DFT results

At the r²SCAN level, an Ag–P defect pair (Ag_Cd–P_Te) in CdTe (cadmium telluride) (-1 charge state, C_3v configuration) shows a bond length P-Ag (at the defect, 64-site cell, one k-point) of 2.506 Å and a net spin moment of 1 μB.